At the DFT-PBEsol level, RhNi3Al4 (space group P4/mmm) shows a lowest optical-branch frequency at the BZ center (negative for an imaginary mode) of 108.3 cm^-1. At the hybrid DFT (HSE06) level, Cs3KHf4Te8 (space group R3m) shows a mean atomic volume of 33.4 Å3/atom.